Computed values

A Si atom (in C3H9Si; bonded to 3 C, and to Si of the surface) of reacted SiMe3(NHSiMe3) (split into C3H9Si (on Si) and C3H10NSi (on Si)) on clean NiSi(010) (Pnma setting, b the shortest axis) (adsorbed at a surface density of 0.44 × 10¹⁴ per cm²) was studied in r2SCAN+rVV10 (remark: the thin slab distorts; the surface is metastable, as it has a lower form; other products may be lower), where its smallest bonded Si–C distance equals 1.87 angstrom, its largest bond length d(Si–C) equals 1.88 angstrom, its Si–Si(surface) bond distance equals 2.37 angstrom and its height h above the top non-H atom of the adsorbate-free slab equals 2.5 angstrom.
A surface Si atom (bonded to 3 C, and to O of the adsorbate; 0.1 Å below the adsorbate-free surface's top heavy atom; one of 3 alike) beside adsorbed atomic O on bare 4H-polytype SiC(11-20) (adsorbed at a surface density of 0.93 × 10¹⁴ per cm²) was studied in r2SCAN+rVV10 (remark: a bond of the surface opens), where its smallest bonded Si–C distance equals 1.86 angstrom, its largest bond length d(Si–C) equals 1.91 angstrom and its silicon–oxygen bond distance to the adsorbate equals 1.82 angstrom.
Within r2SCAN+rVV10, a Si atom (bonded to 2 C and 2 Cl) of intact adsorbed SiMe2Cl2 on clean Rh(111) surface (adsorbed at a surface density of 1.01 × 10¹⁴ per cm²) (remark: at best metastable, as a reacted form is lower) is found to have a smallest bonded Si–C distance of 1.84 angstrom, a largest bond length d(Si–C) of 1.85 angstrom, a d(Si–Cl) of 2.08 angstrom and a height h above the top non-H atom of the adsorbate-free slab of 3.6 angstrom.